Formula; System; Functional; Remark; Result
amorphous Ta3N5; one H2 molecule; PBE0-D3(BJ) on r2SCAN+rVV10 geometries; "not checked against measurements; a learned potential made the glass; for the intact gas, which may also react with the glass; may be too low, as a cell with no path isn't counted"; "barrier to permeation (highest point of the easiest path through the glass, relative to the free gas, median over 2 cells) 1.53 eV; barrier to diffusion (highest point of the easiest path through the glass, relative to the lowest site, median over 2 cells) 1.63 eV"
As₂Se₃ with an amorphous structure; one triplet O2 molecule, at one supercell's bottleneck, with a closest O–As contact of 2.83 Å and its centre 2.22 Å from the nearest atom of the empty host; PBE0-D3(BJ) on r2SCAN+rVV10 geometries; "not checked against measurements; a learned potential made the glass; the search can miss sites where the gas takes an electron or reacts; what the saddle joins is unconfirmed; one of the path's saddles is unconfirmed, so the barrier may be too low; the top is approximate, as no saddle converged"; "barrier to permeation (highest point of the easiest path through the glass, relative to the free gas) 0.69 eV; barrier to diffusion (highest point of the easiest path through the glass, relative to the lowest site) 0.85 eV"
Y₂O₃ with an amorphous structure; one He atom, at one cell's bottleneck, in a ring of 3 Y and 3 O atoms, centred 1.92 Å from the nearest atom of the undisturbed glass, closest contact He to O 2.08 Å; r2SCAN on r2SCAN+rVV10 geometries; "not checked against measurements; a learned potential made the glass; bonds of the glass change"; "barrier to permeation (highest point of the easiest path through the glass, relative to the free gas) 1.43 eV; barrier to diffusion (highest point of the easiest path through the glass, relative to the lowest site) 0.98 eV"
amorphous SiO2 of ordinary density, built by bond switching; one Xe atom, at one cell's bottleneck, in a ring of 7 Si and 7 O atoms, centred 2.19 Å from the nearest atom of the undisturbed glass, closest contact Xe to O 2.77 Å; r2SCAN+rVV10; "not checked against measurements; the glass is a bond-switching model"; "barrier to permeation (highest point of the easiest path through the glass, relative to the free gas) 3.22 eV; barrier to diffusion (highest point of the easiest path through the glass, relative to the lowest site) 3.57 eV; zero-point correction to the barrier to permeation 0.02 eV"
TiSi₂O₆ with an amorphous structure; one triplet O2 molecule; r2SCAN on r2SCAN+rVV10 geometries; "not checked against measurements; a learned potential made the glass; the search can miss sites where the gas takes an electron or reacts"; "barrier to permeation (highest point of the easiest path through the glass, relative to the free gas, median over 5 cells) 0.95 eV; barrier to diffusion (highest point of the easiest path through the glass, relative to the lowest site, median over 5 cells) 1.01 eV"
Ga₂O₃ with an amorphous structure; one Ar atom; r2SCAN+rVV10; "not checked against measurements; a learned potential made the glass; in some cells a lower path may be missing, or the top is approximate, as no saddle converged, or one of the path's saddles is unconfirmed, so the barrier may be too low, or what the saddle joins is unconfirmed"; "barrier to permeation (highest point of the easiest path through the glass, relative to the free gas, median over 5 cells) 4.06 eV; barrier to permeation with zero-point energy (highest point of the easiest path through the glass, relative to the free gas, median over 5 cells) 4.09 eV; barrier to diffusion (highest point of the easiest path through the glass, relative to the lowest site, median over 5 cells) 3.27 eV; barrier to diffusion with zero-point energy (highest point of the easiest path through the glass, relative to the lowest site, median over 5 cells) 3.27 eV"
a-SiO_x with x = 1.5 (simulation cell: Si₄₄O₆₆); one N2 molecule, at one cell's bottleneck, in a ring of 8 Si and 6 O atoms, centred 2.07 Å from the nearest atom of the undisturbed glass, closest contact N to O 2.44 Å; r2SCAN+rVV10; "not checked against measurements; the glass is a bond-switching model; the top is approximate, as no saddle converged"; "barrier to permeation (highest point of the easiest path through the glass, relative to the free gas) 1.35 eV; barrier to diffusion (highest point of the easiest path through the glass, relative to the lowest site) 1.64 eV; zero-point correction to the barrier to permeation 0.06 eV"
SnO₂ with an amorphous structure; one Kr atom, at one cell's bottleneck, in a ring of 5 Sn and 5 O atoms, centred 1.64 Å from the nearest atom of the undisturbed glass, closest contact Kr to O 2.59 Å; PBE0-D3(BJ) on r2SCAN+rVV10 geometries; "not checked against measurements; a learned potential made the glass; bonds of the glass change"; "barrier to permeation (highest point of the easiest path through the glass, relative to the free gas) 4.48 eV; barrier to diffusion (highest point of the easiest path through the glass, relative to the lowest site) 2.88 eV"